Simulation summary

When KUCuS$_3$ in No. 63 is calculated with DFT (PBEsol), the mean density of states in a window of roughly ±0.4 eV centred on E$_F$ is 0.954 states/eV per atom, the DOS spin polarization near E$_F$ is 97.04 % and the highest spin moment of any atom is 1.771 μ_B. We ran rev-vdW-DF2 on Ti$_4$PtS$_{10}$ in No. 12 (+3% biaxial strain parallel to (001), zero out-of-plane strain) and found that its elastic strain energy is 14.75 meV/atom and its mean in-plane normal stress in the tension-positive convention is 4.187 GPa.